Computed values

| crystal | symmetry | functional | remark | energy of mixing ΔE_mix (reference states: BaBrI and SrBrI, both in space group P4/nmm) [meV atom⁻¹] |
|---|---|---|---|---|
| BaSrBr2I2 | Imma | B3LYP | doubtful: it includes the strain energy of another functional's geometry | 4.693 |